Computed values

We ran hybrid DFT (HSE06) on OsRhPtNi intermetallic [Pmmm, orthorhombic] ((010) in-plane biaxial strain of +2.4%) and found that its density of states within about 0.2 eV of the Fermi energy is 0.816 states/eV per atom and its ⟨v_F⟩ is 6.111 10⁵ m/s.
We ran hybrid DFT (HSE06) on KGaGeO4 [I-4, tetragonal] (-3% axial strain in the [110] direction) and found that its computed band gap is 3.85 eV.
We ran hybrid DFT (HSE06) on MgCd4Zn3S8 [P3m1] and found that its computed band gap is 2.39 eV.
When SrPbGeSe4 [Ama2, orthorhombic] is calculated with DFT (r2SCAN), the longest Se–X distance (X = first-shell neighbor) is 2.377 Å.
When Ag2Al2S3Te [C2] (+1.6% uniaxial strain along [001]) is calculated with MS-PBEl (remark: doubtful), the hole eff. mass (directional harmonic avg.) is 1.310 m_0.
When the lithium scandium selenide LiScSe2 [P3m1, trigonal] is calculated with DFT (PBEsol), the CBM effective mass is 0.81 m_0.
When Co2PtCu [Pmmm] is calculated with DFT (r2SCAN) (remark: without LO-TO splitting), the ω_max(Γ) is 256 cm^-1.
When SnCl3Br [Pmn2_1, orthorhombic] is calculated with r²SCAN+D3(BJ), the atomic volume is 32.6 Å3/atom.
When MnNi4Ge6 [I-42m] is calculated with SevenNet-l3i5 (machine-learned potential), the elastic constant C44 is 24.29 GPa, the Hill-averaged Poisson ratio is 0.380, the longitudinal sound velocity v_l (polycrystalline) is 4.531 km/s, the S-wave velocity of the polycrystalline material is 1.995 km/s and the Θ_D (elastic) is 270.1 K.
We ran EAM (force field) on WTa5Ti2 [P-4m2] and found that its atomic volume is 18.0 Å3/atom.
When Ga5AsSb4 [I-4] is calculated with DFT (PBEsol), the E_f is -0.15 eV per atom.
When C12H12Cl4AuN2 [P-1] is calculated with rVV10 (remark: doubtful: a missing or small moment may come from starting with too little spin, or none), the E_f is -0.23 eV per atom.
We ran DFT (PBEsol) on ilmenite CdSnO3 and found that its E_f is -1.52 eV per atom.
We ran PET-OMat-S (machine-learned potential) on Ta3W2Ru intermetallic [Cmmm, orthorhombic] and found that its Voigt–Reuss–Hill shear modulus is 101.8 GPa, its polycrystalline Young's modulus (Hill) is 268.4 GPa, its Hill-averaged Poisson ratio is 0.318, its longitudinal sound velocity v_l (polycrystalline) is 4.769 km/s, its S-wave velocity of the polycrystalline material is 2.465 km/s and its Θ_D (elastic) is 321.4 K.
We ran DFT (PBEsol) on Y2Co2O5 [P42/m] and found that its net spin moment is 0.22 μB/atom.
When Sc2PtCu2 [I4/mmm] is calculated with MACE-MPA-0 (machine-learned potential), the E_f is -0.64 eV per atom.
We ran r²SCAN-L on Ag3In4 intermetallic [R-3m, rhombohedral] (remark: doubtful: the k-mesh, or the interpolation on it, may be too coarse) and found that its density of states within about 0.2 eV of the Fermi energy is 0.350 states/eV per atom.
When ordered In0.2Ga0.2Al0.6Sb [R3m, rhombohedral] ((0001) in-plane biaxial strain of +3%) is calculated with TPSS (remark: doubtful: the gap is so narrow that the bands may be crossed or inverted), the computed band gap is 0.02 eV.
We ran r²SCAN+SOC on the copper zinc germanide Cu9Zn2Ge [P4/mmm, tetragonal] and found that its E_f is -0.04 eV per atom.
We ran DFT (r2SCAN) on MgTlO6Br [P312, trigonal] (fixed MgTlO6I cell) and found that its elastic constant C33 is 154.1 GPa, its elastic constant C44 is 19.35 GPa, its Hill-averaged Poisson ratio is 0.332, its longitudinal sound velocity v_l (polycrystalline) is 4.885 km/s, its S-wave velocity of the polycrystalline material is 2.452 km/s and its Θ_D (elastic) is 356.6 K.
When Ca2CdSeO6 [Fm-3m, cubic] is calculated with BEEF-vdW, the hole eff. mass (directional harmonic avg.) is 1.318 m_0.
When the hafnium gallium nitride Hf2GaN [R-3m, rhombohedral] (-1% axial strain in the [11-20] direction) is calculated with PET-OMat-S (machine-learned potential), the atomic volume is 15.5 Å3/atom.
When HgCN2 [P21/c] is calculated with hybrid DFT (HSE06), the computed band gap is 3.13 eV.
We ran vdW-DF2 on the vanadium tungsten germanide VWGe4 [C2/m, monoclinic] ((100) in-plane biaxial strain of -2.4%) and found that its density of states within about 0.2 eV of the Fermi energy is 0.479 states/eV per atom, its strain energy is 15.50 meV atom⁻¹ and its average in-plane stress (σ_xx + σ_yy)/2 (tensile > 0) is -6.374 GPa.